Task: estimate the B3LYP-D4/C-PCM with no outer waters result for [Bi(C6H5N3)(OH)(H2O)6]²⁺(aq) (distorted dodecahedral, singlet, ligand bound by 1 ring N, protonated at ring N; ligand, in any protonation state: benzotriazole).
Answer: bond length from Bi to the ligand's ring N 2.822 Å, bond length from Bi to hydroxide 2.158 Å, shortest bond length from Bi to water 2.508 Å and longest bond length from Bi to water 2.941 Å

Task: estimate the collision-limit rate theory on PW6B95-D3(BJ)//ωB97X-D3(BJ) result for CuI + N2H4 → Cu(NH2NH) + HI (gas-phase protonolysis) (remark: the same calculation in ωB97M-V missed its lab check on rates; no saddle was found, and the real rate may be far lower; the pair may be trapped as a complex).
Answer: log10 of an upper bound on the rate constant in cm³ molecule⁻¹ s⁻¹ (100 °C, high-pressure limit) -35.3, log10 of an upper bound on the rate constant in cm³ molecule⁻¹ s⁻¹ (200 °C, high-pressure limit) -29.7, log10 of an upper bound on the rate constant in cm³ molecule⁻¹ s⁻¹ (300 °C, high-pressure limit) -26.0 and log10 of an upper bound on the rate constant in cm³ molecule⁻¹ s⁻¹ (400 °C, high-pressure limit) -23.5

Task: estimate the LC-ωPBE-D3(BJ)/SMD//B3LYP-D4 result for the aqueous cleavage of the Ge-Ge bond of GeH2(GeH3)-GeH3 (a cluster model of germanium) by water (helped by ethylenediamine) (3 further explicit waters, etchant at 1 mol/L, direct path with no adduct) (remark: this method missed its lab check; no saddle was found, so a constrained structure stands in for it).
Answer: Gibbs energy of the first transition state relative to the separated reactants (Ge-O forms, Ge-Ge breaks and 2 H transfers, 25 °C) 129.1 kJ/mol

Task: estimate the DFT (r2SCAN) result for an In atom (bonded to 5 O at 2.02 to 2.27 Å) (the higher in coupling of 2 such) in amorphous indium gallium zinc oxide with an atomic ratio of In:Ga:Zn = 2:2:1 (defect-free, quenched sample 4) (remark: such values missed their lab check, which had only other elements; a learned potential made the glass).
Answer: quadrupole coupling C_Q of ¹¹⁵In 286 MHz and field-gradient asymmetry η 0.53

Task: estimate the transition-state theory with Eckart tunneling on PBE0-D3(BJ)//ωB97X-D3(BJ) result for the gas-phase reaction between WO2Cl2 and HCHO yielding the addition product W(HCOO)(OH)Cl2 (remark: not checked against measurements; needs a change of spin, so may be far slower; may be far slower at low pressure; a path in another spin may be far faster; strong spin-orbit coupling is left out).
Answer: log10 of the rate constant in cm³ molecule⁻¹ s⁻¹ (100 °C, singlet path, high-pressure limit) -40.7, log10 of the rate constant in cm³ molecule⁻¹ s⁻¹ (200 °C, singlet path, high-pressure limit) -35.8, log10 of the rate constant in cm³ molecule⁻¹ s⁻¹ (300 °C, singlet path, high-pressure limit) -32.3 and log10 of the rate constant in cm³ molecule⁻¹ s⁻¹ (400 °C, singlet path, high-pressure limit) -29.8

Q: What does scalar-relativistic Hartree-Fock give for the Ru + Te system (two neutral atoms in free space) (lowest electronic state found, head-on collision, by centre-of-mass energy) (remark: not checked against measurements)?
A: The distance of closest approach (at 1000 eV) is 0.714 Å and the distance of closest approach (at 3000 eV) is 0.514 Å.

Q: What does HSE06 ΔSCF on r2SCAN+rVV10 geometries give for a surface O atom (bonded to Si, and to Mo of the adsorbate; 0.4 Å below the adsorbate-free surface's top heavy atom) beside the adsorbed product of the step O-H* + MoCl5 → O-MoCl4* + HCl on SiO2(101) (α-cristobalite, single SiOH: 4.9 nm⁻²) (coverage 0.61 per nm²) (remark: its lab check passed, but had no case like this; the product may have lower forms)?
A: The core-level O 1s binding energy (from the vacuum level of the adsorbate-free surface, calibrated to one measured line) is 538.61 eV and the core-level O 1s binding-energy shift (relative to the substrate's own line) is 0.66 eV.

Q: What does harmonic transition-state theory on optB88-vdW//rev-vdW-DF2 give for the reaction C2H6* → 2 CH3* on Al-terminated γ-TiAl(110) (remark: the same calculation in rev-vdW-DF2 missed its lab check on barriers)?
A: The log10 of the forward rate constant in s⁻¹ (200 °C) is -16.9, the log10 of the forward rate constant in s⁻¹ (300 °C) is -11.9, the log10 of the forward rate constant in s⁻¹ (400 °C) is -8.3, the log10 of the backward rate constant in s⁻¹ (300 °C, per site at unit coverages) is -8.2 and the log10 of the reaction probability per collision from the gas (300 °C) is -23.8.

Q: What does r2SCAN molecular dynamics give for one impact of a neutral 8 eV He atom on bare W(100) (incident along the normal, on a line that passes 1.18 Å from W at the top and 1.79 Å from W at the top, slab at 0 K, depths below the host's highest atom, negative above it) (remark: one trajectory, not a mean)?
A: The gain in potential energy (at 25.3 fs) is 3.54 eV, the gain in potential energy (at 33.9 fs) is 3.45 eV, the gain in potential energy (at 38.1 fs) is 1.05 eV, the gain in potential energy (at 41.7 fs) is 0.37 eV, the gain in potential energy (at 48.7 fs) is 0.20 eV and the gain in potential energy (at 90.8 fs) is 0.41 eV.

Task: estimate the DFT (PBEsol) result for PdBi (P63/mmc) (r2SCAN structure).
Answer: mean Fermi velocity 9.89 ×10⁵ m/s

Task: estimate the hybrid DFT (HSE06) result for an O vacancy near the interface of HfO2/SiO2 on Si(001) (3.5 Å into the amorphous HfO2 from interface 2, the first interface of SiO2 with HfO2, at a site bonded to 3 Hf) (remark: one site in one model; a metastable level; the glass itself may hold the carrier; a nearby site is lower; a lower state of another sort isn't counted; this method missed its lab check).
Answer: transition level above valence band of Si (+1/0) 0.90 eV, transition level below conduction band of Si (+1/0) 0.23 eV, transition level above valence band of amorphous SiO2 (+1/0) 4.40 eV, transition level below conduction band of amorphous SiO2 (+1/0) 3.07 eV, transition level above valence band of amorphous HfO2 (+1/0) 4.09 eV and transition level below conduction band of amorphous HfO2 (+1/0) 1.47 eV

Q: What does LAK give for single missing O atom in a stack of amorphous ZrO2 between two Pt(111) electrodes (5.9 Å from the electrode's outer plane at interface 1, in the amorphous ZrO2, at a site bonded to 3 Zr, 9.9×10¹³ per cm²) (remark: one site in one model; the defect moves or rebonds away from this site; includes another atom's leaving its site; only metastable here; includes a wider rearrangement of the stack; a lone defect's would differ; run without spin; not checked against measurements)?
A: The formation energy at the electrode's Fermi level (against O2 molecules) is 2.95 eV, the scavenging energy to move this site's O into the electrode (negative if favourable) (between the electrode's inner atoms) is 3.85 eV and the energy to move this site's O to the nearer interface (negative if favourable) is 1.62 eV.

Q: What does DFT (r2SCAN) give for Ti-substituted wurtzite Al0.67Sc0.33N (cation-site fraction 12.5%) with compensating cation vacancies (cation-site fraction 4.17%) (stress-free, one quasi-random Al24Sc16Ti6N48 cell, lowest unconstrained path found for polarization reversal in 48 formula units) (remark: not checked against measurements; the saddle is unconfirmed)?
A: The switching barrier is 18.6 meV per formula unit.

Q: What does ωB97X-D3(BJ) give for the vapor-phase ligand metathesis of TiF4 with SiH2Cl2 giving TiHF3 and SiHCl2F?
A: The reaction entropy at 298 K and 1 bar is 17.0 J/(mol K) and the zero-point contribution to the reaction enthalpy is -3.1 kJ/mol.

Task: estimate the DD-RSH-CAM result for interstitial N in beta-Ga2O3 (C2/m) (remark: a lower state may be missing; a charge may not be stable; the host's gap may be too wide; the guest may have taken a host atom's site; this method missed its lab check).
Answer: transition level above valence band (0/-3) 5.50 eV and transition level below conduction band (0/-3) 0.25 eV

Q: What does CCSD(T)//ωB97X-D3(BJ) give for the gas-phase dissociative ionization e⁻ + WF3(NH2) → WF2(NH2) + F⁺ + 2 e⁻ (remark: not checked against measurements; a ground state's spin is unsure)?
A: The thermochemical threshold energy at 0 K is 22.56 eV.

Task: estimate the RPBE result for Si–vacancy pair on the Pd sublattice in Pd2Si (P-62m) (remark: the same calculation in r2SCAN missed its lab check on diffusion in compounds; its lowest form is 2 × Pd vacancy plus Si interstitial; may not be converged with the cell's size; may depend on the cell's size; the crystal distorts easily, so it may depend on the cell).
Answer: effective formation energy (stoichiometric crystal at 300 °C) 2.12 eV

Q: What does RPBE on rescaled r2SCAN geometries give for a suspended 0.56 nm diameter [111]-oriented nanowire of Rh (Fm-3m) (12 atoms per repeat, 300 K, current along the wire) (remark: not checked against measurements; a lower magnetic state may have been missed)?
A: The ballistic conductance is 2.85 G₀, the ballistic conductance per cross-sectional area is 0.859 ×10¹⁵ S/m², the ratio to the bulk's ballistic conductance per area is 0.397, the ratio to the bulk's conductivity (at the same constant relaxation time) is 0.151 and the share of the ballistic conductance in the majority spin channel is 60 %.

Q: What does DFT (r2SCAN) give for an O atom (bonded to 2 In, 1 Ga and 1 Zn; 3.80 Å from the defect) at an O vacancy holding one H (charge -1; as H on metal; the missing O was bonded to 1 In and 3 Zn; nearest metals In at 1.4 Å, Zn at 2.2 Å, Zn at 2.4 Å, Zn at 3.0 Å and In at 3.2 Å) in non-crystalline InGaZnO4 (remark: such values missed their lab check; a learned potential made the glass; metals trap two of the electrons, and in HSE06 such forms are almost never as stable as charge +1; includes a lasting rearrangement of the glass)?
A: The quadrupole coupling C_Q of ¹⁷O is 2.33 MHz and the field-gradient asymmetry η is 0.47.

Q: What does ωB97M-V/SMD//B3LYP-D4 give for water-solvated SiCl2(OH)-Cl (before any attack on the bond shown by the dash)?
A: The Si-Cl Wiberg bond order (bond to the leaving group) is 0.89, the intrinsic atomic orbital charge on the central Si is 1.42 e, the intrinsic atomic orbital charge on the leaving Cl is -0.32 e, the HOMO energy is -11.583 eV and the LUMO energy (may be a diffuse state) is 0.456 eV.

Task: estimate the ωB97M-V/SMD//B3LYP-D4 with no outer waters result for the aqueous conversion of [Cu(C2H7NO)(H2O)4]²⁺ (octahedral, doublet, ligand bound by 1 alcohol OH and 1 amine N, protonated at coordinated alcohol O) to [Cu(C2H7NO)(H2O)3]²⁺ (square pyramidal, doublet, ligand bound by 1 alcohol OH and 1 amine N, protonated at coordinated alcohol O) (balanced by liquid water; ligand, in any protonation state: ethanolamine) (remark: not checked against measurements).
Answer: standard Gibbs energy change at 25 °C 4.1 kJ/mol

Q: What does r2SCAN+rVV10 give for the reaction OH* + EtOH → OEt* + H2O (EtOH = ethanol) on amorphous TiO2 with 4.1 OH per nm² (1.46 nm² cell) (remark: one patch of a glass that a learned potential made; the saddle may be that of another motion)?
A: The Bader charge of the reacting H atom at the transition state is 0.61 e.

Q: What does HSE06 (partly with r2SCAN force constants) + T-matrix and Boltzmann transport give for interstitial O in wurtzite GaN (P63mc) (charge +1, 1 unpaired electron, no free-carrier scattering, averaged over directions) (remark: the same calculation in r2SCAN missed its lab check on dopants that give free carriers; the defect's scattering is probably a little low; leaves out scattering by the defect's spin or reorientation; from a small supercell, whose images affect the defect strongly)?
A: The threshold defect concentration (lowering the lattice thermal conductivity at 300 K by 10%) is 1.1e+19 cm⁻³ and the threshold defect concentration (lowering the lattice thermal conductivity at 300 K by 50%) is 1.7e+20 cm⁻³.

Q: What does harmonic transition-state theory on r2SCAN+rVV10//rev-vdW-DF2 give for Al(CH3)2* + TaCl5* -> Al(CH3)2Cl* + TaCl4* on Al-terminated Al3Ta (110) (remark: the same calculation in rev-vdW-DF2 missed its lab check on barriers; the program warned about an electronic state)?
A: The log10 of the backward rate constant in s⁻¹ (300 °C, per site at unit coverages) is -1.3.

Task: estimate the DFT (PBEsol) result for the ledge along [1-11] on the (110)-oriented surface of NiAl (Pm-3m) (unreconstructed, one layer high, from the vicinal (5 4 -1) surface with terraces 10.5 Å wide) (remark: such dipoles came out smaller than the few measured ones).
Answer: step dipole moment per period (positive if it lowers the work function) 0.186 D

Task: estimate the rev-vdW-DF2//r2SCAN+rVV10 result for the reaction Si3H8(g) → SiH(SiH3)2* + H* (dissociative adsorption; SiH(SiH3)2 goes to the Ge atom and H to the Si atom) at neighbouring atoms of two dimers in one row (bare Si and bare Ge) on clean silicon (001) surface with a 2×1 reconstruction (2.36 nm² cell) (remark: r2SCAN+rVV10 missed its lab check on barriers; a state with two lone dangling bonds may have a lower, spin-polarized form).
Answer: activation barrier (from the adsorbed state) 0.49 eV, transition-state energy (relative to the separated reactants) -0.27 eV, reverse barrier 1.45 eV and overall barrier (largest rise from any state to a later one) 0.49 eV

Q: What does harmonic transition-state theory on rev-vdW-DF2 give for the reaction Ru(EtCp)* → Ru* + (EtCp)* on Al-terminated RuAl(100) (remark: this method missed its lab check on barriers; no saddle, and the path may rise further)?
A: The log10 of the forward rate constant in s⁻¹ (200 °C) is -4.4, the log10 of the forward rate constant in s⁻¹ (300 °C) is -1.3, the log10 of the forward rate constant in s⁻¹ (400 °C) is 0.9 and the log10 of the backward rate constant in s⁻¹ (300 °C, per site at unit coverages) is 11.3.

Task: estimate the rev-vdW-DF2//r2SCAN+rVV10 result for the reaction Cu* + CO(g) → Cu(CO)* at a top Cu atom (originally bonded to 4 Cl) on CuCl2(001) surface (1.67 nm² cell) (remark: not checked against measurements; a lower magnetic state may exist; an electron also moves, which the equation doesn't show; its electronic state is in doubt).
Answer: reaction energy of the ligand's uptake -0.02 eV

Q: What does r2SCAN with half a core hole give for an O atom (neighbours Zn at 1.93 Å (which has 4 O), Zn at 1.96 Å (2 O), Zn at 1.97 Å (5 O), In at 2.12 Å (5 O); 3.06 Å from the defect) at an O vacancy (charge 0; the missing O was bonded to 1 In and 3 Zn; nearest metals Zn at 1.4 Å, Zn at 1.8 Å, Zn at 1.9 Å, In at 2.3 Å and Zn at 3.0 Å) in In-Zn-O in the amorphous phase (In:Zn at. ratio 1:1) (1 eV broadening, energy scale calibrated to ZnO's measured peak) (remark: not checked against measurements; a learned potential made the glass)?
A: The peak cross-section of the O K-edge absorption (1st of 2 peaks) is 1.17 Mb and the peak cross-section of the O K-edge absorption (2nd of 2 peaks) is 0.46 Mb.

Task: estimate the transition-state theory on RPBE-D3(0) on r2SCAN+rVV10 geometries result for an isolated S atom on a suspended pristine bilayer of hexagonal SiO2 (remark: not checked against measurements; the atom probably desorbs more easily than it passes; rough, by a factor of ten or more; no tunnelling).
Answer: log10 of the rate of crossing the barrier through the sheet in s⁻¹ (from where it lands, 25 °C) -5.8 and log10 of the rate of crossing the barrier through the sheet in s⁻¹ (from where it lands, 400 °C) 3.5

Task: estimate the RPBE on r2SCAN geometries result for Cu-site P at the energy barrier top for 1/2[1-10] shear on (110) in Cu (Fm-3m) (remark: not checked against measurements).
Answer: segregation energy (on the site nearest the fault plane, negative if bound) -0.611 eV

Q: What does optB88-vdW//rev-vdW-DF2 give for the reaction Mo((CH3)3CN)2(N(CH3)2)2* + O* → Mo((CH3)3CN)2(CH3NCH2)(N(CH3)2)* + OH* on Mo(110) precovered with 4.6 O per nm² (1.75 nm² cell) (remark: the same calculation in rev-vdW-DF2 missed its lab check on clean surfaces' barriers; the clean surface's cell may differ in width)?
A: The energy of the transition state less that on the clean surface, both relative to the gas is 0.86 eV.